formula, space group, system, theory, result
tetragonal BiTeU, P4/nmm, "neutral U vacancy, supercell size: 24 atoms", DFT-PBEsol, density of states within about 0.4 eV of the Fermi level 2.047 states/eV per atom; spin polarisation near the Fermi level 85.05 %; net spin moment of the cell 16.89 μB; largest spin moment on one atom 2.272 μB
tetragonal S4TiV, I41md, -, DFT-HSE06, density of states within about 0.4 eV of the Fermi level 0.433 states/eV per atom
tetragonal HfN4Sc4, I4/m, "Ta-on-Hf substitution, 1-in-4 replacement", DFT-PBEsol, density of states within about 0.4 eV of the Fermi level 0.342 states/eV per atom
rhombohedral Au3Pt4, R-3m, "Pd-on-Pt substitution (site 1 of 2), dopant: Pd, 25%", DFT-PBEsol, density of states within about 0.4 eV of the Fermi level 0.996 states/eV per atom
D03 Fe3Ga, -, "Ni-on-Ga substitution, dopant: Ni, 12.5%", DFT-PBEsol, density of states within about 0.4 eV of the Fermi level 1.029 states/eV per atom; spin polarisation near the Fermi level -29.98 %; net spin moment of the cell 49.7 μB; largest spin moment on one atom 2.398 μB
monoclinic PdSb5Ti10, C2, "neutral Pd antisite on the Ti site (6-fold site), supercell size: 32 atoms", DFT-PBEsol, density of states within about 0.4 eV of the Fermi level 1.017 states/eV per atom
monoclinic HfIr10Ta5, P2/m, -, DFT (LDA), density of states within about 0.4 eV of the Fermi level 0.619 states/eV per atom
hexagonal Co3Ti5, P63/mcm, "neutral Ti vacancy (8-fold site), supercell size: 32 atoms", DFT-r2SCAN, density of states within about 0.4 eV of the Fermi level 1.031 states/eV per atom